We ran LAK on 3R-molybdenum(IV) selenide in No. 160 (-2% [0001] uniaxial strain) and found that its average electron effective mass is 0.58 m_e. As measured, MoSe2 (P63/mmc) has an electron mass of 0.8 m_e (monolayer).